AuPSe4 (P-1) was studied in PBE0, where its calculated widest gap near the Fermi level equals 2.343 eV and its calculated gap between filled and empty levels equals 2.343 eV. Within HSE06 hybrid DFT, a neutral Mg vacancy (next to 12 Mg) in Mg7In (Fm-3m) (64-atom cell, Mg-rich) (remark: doubtful: it includes the strain energy of another functional's geometry) is found to have a formation energy of 1.07 eV. the Al2O3 (010) surface (P21/c) (18.0 Å thick film) was studied in WC (remark: doubtful: it includes the strain energy of another functional's geometry), where its surface energy equals 1.61 J/m². In the lab, Al2O3 (phase not stated) shows a mean surface energy of 0.905 J/m² (face). As2CoLaNi (I-4m2) was studied in DFT (PBEsol), where its formation energy equals -0.81 eV per atom.